First-principles data

GGA-PBEsol predicts that TcCaF₆ in #148 (-1% biaxial strain in the (0001) plane) has a lattice parameter a of 5.823 Å, a cell parameter along the c axis of 14.63 Å, a mass per unit volume of 2.922 g/cc, an average nearest-neighbor distance of 1.963 Å, a minimum first-shell distance around Tc of 1.925 Å and a longest Tc bond length in the first coordination shell of 1.925 Å.